Task: estimate the scalar-relativistic PBE0 result for the iodine–rhenium neutral-atom pair in isolation (lowest-energy state found, zero impact parameter, as a function of c.m. collision energy) (remark: not checked against measurements).
Answer: distance of closest approach at 300 eV 1.012 Å, distance of closest approach at 1000 eV 0.756 Å and distance of closest approach at 3000 eV 0.557 Å

Q: What does scalar-relativistic CCSD(T) give for a pair of neutral Nb atoms in vacuum (lowest-energy state found, zero impact parameter, as a function of c.m. collision energy) (remark: not checked against measurements)?
A: The distance of closest approach at 1 eV is 1.627 Å, the distance of closest approach at 3 eV is 1.582 Å, the distance of closest approach at 10 eV is 1.483 Å, the distance of closest approach at 30 eV is 1.333 Å, the distance of closest approach at 100 eV is 1.117 Å and the distance of closest approach at 300 eV is 0.904 Å.

Q: What does scalar-relativistic ωB97M-V give for the chromium–silver neutral-atom pair in isolation (lowest-energy state found, zero impact parameter, as a function of c.m. collision energy) (remark: not checked against measurements)?
A: The distance of closest approach at 1 eV is 1.964 Å, the distance of closest approach at 3 eV is 1.831 Å, the distance of closest approach at 10 eV is 1.599 Å, the distance of closest approach at 30 eV is 1.345 Å, the distance of closest approach at 100 eV is 1.055 Å and the distance of closest approach at 300 eV is 0.819 Å.

Q: What does scalar-relativistic Hartree-Fock give for the sodium–tungsten neutral-atom pair in isolation (lowest-energy state found, zero impact parameter, as a function of c.m. collision energy) (remark: not checked against measurements; lacks spin-orbit coupling, which matters here)?
A: The distance of closest approach at 1 eV is 2.344 Å, the distance of closest approach at 3 eV is 2.007 Å, the distance of closest approach at 10 eV is 1.617 Å, the distance of closest approach at 30 eV is 1.306 Å and the distance of closest approach at 100 eV is 0.999 Å.

Task: estimate the scalar-relativistic Hartree-Fock result for an isolated pair of neutral He and Cs atoms (lowest electronic state found, head-on collision, by centre-of-mass energy) (remark: not checked against measurements).
Answer: distance of closest approach at 1000 eV 0.2946 Å and distance of closest approach at 3000 eV 0.1702 Å

Q: What does scalar-relativistic CCSD(T) give for the phosphorus–gold neutral-atom pair in isolation (lowest-energy state found, zero impact parameter, as a function of c.m. collision energy) (remark: not checked against measurements)?
A: The distance of closest approach at 1000 eV is 0.588 Å.

Q: What does scalar-relativistic ωB97M-V give for the arsenic–technetium neutral-atom pair in isolation (lowest-energy state found, zero impact parameter, as a function of c.m. collision energy) (remark: not checked against measurements)?
A: The distance of closest approach at 1 eV is 1.784 Å, the distance of closest approach at 3 eV is 1.708 Å, the distance of closest approach at 10 eV is 1.560 Å, the distance of closest approach at 30 eV is 1.362 Å, the distance of closest approach at 100 eV is 1.106 Å and the distance of closest approach at 300 eV is 0.862 Å.

Q: What does scalar-relativistic Hartree-Fock give for the argon–germanium neutral-atom pair in isolation (lowest-energy state found, zero impact parameter, as a function of c.m. collision energy) (remark: not checked against measurements)?
A: The distance of closest approach at 1 eV is 2.304 Å, the distance of closest approach at 3 eV is 1.958 Å, the distance of closest approach at 10 eV is 1.610 Å, the distance of closest approach at 30 eV is 1.320 Å, the distance of closest approach at 100 eV is 1.008 Å and the distance of closest approach at 300 eV is 0.738 Å.

Task: estimate the scalar-relativistic LDA result for the phosphorus–vanadium neutral-atom pair in isolation (lowest-energy state found, zero impact parameter, as a function of c.m. collision energy) (remark: not checked against measurements).
Answer: distance of closest approach at 1 eV 1.547 Å, distance of closest approach at 3 eV 1.490 Å, distance of closest approach at 10 eV 1.352 Å, distance of closest approach at 30 eV 1.145 Å, distance of closest approach at 100 eV 0.909 Å and distance of closest approach at 300 eV 0.684 Å

Q: What does scalar-relativistic PBE0 give for the bromine–iridium neutral-atom pair in isolation (lowest-energy state found, zero impact parameter, as a function of c.m. collision energy) (remark: not checked against measurements)?
A: The distance of closest approach at 300 eV is 0.930 Å, the distance of closest approach at 1000 eV is 0.688 Å and the distance of closest approach at 3000 eV is 0.508 Å.

Task: estimate the scalar-relativistic MP2 result for the aluminum–calcium neutral-atom pair in isolation (lowest-energy state found, zero impact parameter, as a function of c.m. collision energy) (remark: not checked against measurements).
Answer: distance of closest approach at 1 eV 2.316 Å, distance of closest approach at 3 eV 2.020 Å, distance of closest approach at 10 eV 1.596 Å, distance of closest approach at 30 eV 1.256 Å, distance of closest approach at 100 eV 0.942 Å and distance of closest approach at 300 eV 0.647 Å

Q: What does scalar-relativistic Hartree-Fock give for the krypton–thallium neutral-atom pair in isolation (lowest-energy state found, zero impact parameter, as a function of c.m. collision energy) (remark: not checked against measurements; lacks spin-orbit coupling, which matters here)?
A: The distance of closest approach at 1 eV is 2.685 Å, the distance of closest approach at 3 eV is 2.307 Å, the distance of closest approach at 10 eV is 1.909 Å, the distance of closest approach at 30 eV is 1.572 Å and the distance of closest approach at 100 eV is 1.237 Å.

Q: What does scalar-relativistic CCSD(T) give for the beryllium–potassium neutral-atom pair in isolation (lowest-energy state found, zero impact parameter, as a function of c.m. collision energy) (remark: not checked against measurements)?
A: The distance of closest approach at 1 eV is 2.377 Å, the distance of closest approach at 3 eV is 1.879 Å, the distance of closest approach at 10 eV is 1.335 Å, the distance of closest approach at 30 eV is 1.010 Å, the distance of closest approach at 100 eV is 0.708 Å and the distance of closest approach at 300 eV is 0.4578 Å.

Q: What does scalar-relativistic LDA give for the magnesium–palladium neutral-atom pair in isolation (lowest-energy state found, zero impact parameter, as a function of c.m. collision energy) (remark: not checked against measurements)?
A: The distance of closest approach at 1 eV is 1.716 Å, the distance of closest approach at 3 eV is 1.622 Å, the distance of closest approach at 10 eV is 1.442 Å, the distance of closest approach at 30 eV is 1.230 Å, the distance of closest approach at 100 eV is 0.980 Å and the distance of closest approach at 300 eV is 0.737 Å.

Q: What does scalar-relativistic Hartree-Fock give for the neon–tellurium neutral-atom pair in isolation (lowest-energy state found, zero impact parameter, as a function of c.m. collision energy) (remark: not checked against measurements)?
A: The distance of closest approach at 1000 eV is 0.503 Å and the distance of closest approach at 3000 eV is 0.3336 Å.

Q: What does scalar-relativistic MP2 give for the yttrium–technetium neutral-atom pair in isolation (lowest-energy state found, zero impact parameter, as a function of c.m. collision energy) (remark: not checked against measurements; less sure, as one determinant describes the pair poorly; far from CCSD(T), as second order isn't enough)?
A: The distance of closest approach at 1 eV is 1.634 Å.

Q: What does scalar-relativistic MP2 give for an isolated pair of neutral Ca and Pd atoms (lowest electronic state found, head-on collision, by centre-of-mass energy) (remark: not checked against measurements)?
A: The distance of closest approach at 1000 eV is 0.587 Å and the distance of closest approach at 3000 eV is 0.4006 Å.

Q: What does scalar-relativistic r²SCAN give for the aluminum–lead neutral-atom pair in isolation (lowest-energy state found, zero impact parameter, as a function of c.m. collision energy) (remark: not checked against measurements; lacks spin-orbit coupling, which matters here)?
A: The distance of closest approach at 1 eV is 1.983 Å, the distance of closest approach at 3 eV is 1.853 Å, the distance of closest approach at 10 eV is 1.622 Å, the distance of closest approach at 30 eV is 1.358 Å and the distance of closest approach at 100 eV is 1.068 Å.

Q: What does scalar-relativistic LDA give for the krypton–tin neutral-atom pair in isolation (lowest-energy state found, zero impact parameter, as a function of c.m. collision energy) (remark: not checked against measurements)?
A: The distance of closest approach at 1000 eV is 0.679 Å and the distance of closest approach at 3000 eV is 0.4777 Å.

Q: What does scalar-relativistic MP2 give for the germanium–tantalum neutral-atom pair in isolation (lowest-energy state found, zero impact parameter, as a function of c.m. collision energy) (remark: not checked against measurements; lacks spin-orbit coupling, which matters here)?
A: The distance of closest approach at 1 eV is 1.819 Å, the distance of closest approach at 3 eV is 1.745 Å, the distance of closest approach at 10 eV is 1.595 Å, the distance of closest approach at 30 eV is 1.382 Å and the distance of closest approach at 100 eV is 1.120 Å.

Task: estimate the scalar-relativistic ωB97M-V result for the gallium–rhodium neutral-atom pair in isolation (lowest-energy state found, zero impact parameter, as a function of c.m. collision energy) (remark: not checked against measurements).
Answer: distance of closest approach at 1000 eV 0.617 Å and distance of closest approach at 3000 eV 0.4467 Å

Task: estimate the scalar-relativistic MP2 result for the molybdenum–mercury neutral-atom pair in isolation (lowest-energy state found, zero impact parameter, as a function of c.m. collision energy) (remark: not checked against measurements).
Answer: distance of closest approach at 1 eV 2.303 Å, distance of closest approach at 3 eV 2.104 Å, distance of closest approach at 10 eV 1.830 Å, distance of closest approach at 30 eV 1.542 Å, distance of closest approach at 100 eV 1.231 Å and distance of closest approach at 300 eV 0.980 Å

Q: What does scalar-relativistic Hartree-Fock give for the germanium–antimony neutral-atom pair in isolation (lowest-energy state found, zero impact parameter, as a function of c.m. collision energy) (remark: not checked against measurements)?
A: The distance of closest approach at 1000 eV is 0.654 Å and the distance of closest approach at 3000 eV is 0.4648 Å.

Task: estimate the scalar-relativistic PBE0 result for the technetium–ruthenium neutral-atom pair in isolation (lowest-energy state found, zero impact parameter, as a function of c.m. collision energy) (remark: not checked against measurements).
Answer: distance of closest approach at 1000 eV 0.683 Å and distance of closest approach at 3000 eV 0.4842 Å

Task: estimate the scalar-relativistic Hartree-Fock result for an isolated pair of neutral Re and Pt atoms (lowest electronic state found, head-on collision, by centre-of-mass energy) (remark: not checked against measurements; lacks spin-orbit coupling, which matters here).
Answer: distance of closest approach at 1 eV 2.122 Å, distance of closest approach at 3 eV 1.968 Å, distance of closest approach at 10 eV 1.742 Å, distance of closest approach at 30 eV 1.500 Å, distance of closest approach at 100 eV 1.234 Å and distance of closest approach at 300 eV 1.005 Å

Q: What does scalar-relativistic Hartree-Fock give for the vanadium–cesium neutral-atom pair in isolation (lowest-energy state found, zero impact parameter, as a function of c.m. collision energy) (remark: not checked against measurements)?
A: The distance of closest approach at 3000 eV is 0.4377 Å.

Q: What does scalar-relativistic MP2 give for an isolated pair of neutral Zr and Pd atoms (lowest electronic state found, head-on collision, by centre-of-mass energy) (remark: not checked against measurements)?
A: The distance of closest approach at 1000 eV is 0.681 Å and the distance of closest approach at 3000 eV is 0.4812 Å.

Task: estimate the scalar-relativistic r²SCAN result for the chlorine–palladium neutral-atom pair in isolation (lowest-energy state found, zero impact parameter, as a function of c.m. collision energy) (remark: not checked against measurements).
Answer: distance of closest approach at 1000 eV 0.561 Å and distance of closest approach at 3000 eV 0.3836 Å

Q: What does scalar-relativistic ωB97M-V give for an isolated pair of neutral Sc and Nb atoms (lowest electronic state found, head-on collision, by centre-of-mass energy) (remark: not checked against measurements)?
A: The distance of closest approach at 1 eV is 1.743 Å, the distance of closest approach at 3 eV is 1.645 Å, the distance of closest approach at 10 eV is 1.484 Å, the distance of closest approach at 30 eV is 1.288 Å, the distance of closest approach at 100 eV is 1.035 Å and the distance of closest approach at 300 eV is 0.806 Å.

Q: What does scalar-relativistic ωB97M-V give for the silicon–rubidium neutral-atom pair in isolation (lowest-energy state found, zero impact parameter, as a function of c.m. collision energy) (remark: not checked against measurements)?
A: The distance of closest approach at 1000 eV is 0.512 Å and the distance of closest approach at 3000 eV is 0.3349 Å.

Q: What does scalar-relativistic LDA give for the technetium–tellurium neutral-atom pair in isolation (lowest-energy state found, zero impact parameter, as a function of c.m. collision energy) (remark: not checked against measurements)?
A: The distance of closest approach at 1000 eV is 0.707 Å and the distance of closest approach at 3000 eV is 0.509 Å.

Q: What does scalar-relativistic PBE0 give for an isolated pair of neutral Ti and Sn atoms (lowest electronic state found, head-on collision, by centre-of-mass energy) (remark: not checked against measurements)?
A: The distance of closest approach at 1000 eV is 0.606 Å and the distance of closest approach at 3000 eV is 0.4202 Å.